Simulation summary

r2SCAN on HSE06 geometries predicts that Lu on Hf's site in monoclinic HfO2 in P21/c (charge 0, spin 1/2, about C1 symmetry) (remark: a lower, rearranged state exists) has a total hafnium spin population of -0.04 electrons, a total lutetium spin population of 0.01 electrons and a total oxygen spin population of 1.03 electrons.

r2SCAN on HSE06 geometries predicts that Mn on Hf's site in HfZrO4 in Pc (polar orthorhombic phase, Hf and Zr in alternate (001) planes, charge -1, spin 2, about C1 symmetry) has a total hafnium spin population of 0.01 electrons, a total manganese spin population of 3.81 electrons, a total oxygen spin population of 0.15 electrons and a total zirconium spin population of 0.03 electrons.